First-principles data

[ωB97M-V/SMD//B3LYP-D4] cleavage of the Si–Ge bond by aqueous HF2⁻ in the Si(GeH3)(OH)2-GeH3 cluster model of SiGe, 2 extra explicit H2O, [etchant] = 1 M, associative pathway (remark: this method missed its lab check): ΔE_el(separated reactants → product complex) = -146.2 kJ mol⁻¹